compound & theory & result \\
\hline
orthorhombic Al4CO4(010) with a cubic CaSe(100) overlayer & r2SCAN+rVV10 & work of interfacial separation 0.535 J m⁻²; shortest distance across the interface 2.15 angstrom; interface dipole Δ -0.679 eV \\
PdSe2/ZrS2 heterobilayer & r2SCAN+rVV10 & E_bind 14.1 meV/Å^2; interlayer distance 3.21 angstrom; interface dipole Δ -0.146 eV \\
monolayer antimonene on Cu3Au(111) & r2SCAN+rVV10 & Wad (unrelaxed) 1.16 J m⁻²; interlayer distance 2.41 angstrom; contact work function 4.85 eV; shift of the vacuum level caused by the 2D overlayer -0.610 eV \\
F-43m CuI(110) on I-42d CdSnP2(110) & r2SCAN+rVV10 with HSE06 band edges & Ev(CuI) - Ev(CdSnP2) 0.0480 eV; Ec(CuI) - Ec(CdSnP2) 1.40 eV \\